Fe4P (Pm-3m, cubic)
functional: r²SCAN
remark: doubtful
second-order elastic constant C11: 257.3 GPa
second-order elastic constant C12: 38.40 GPa
second-order elastic constant C44: -66.07 GPa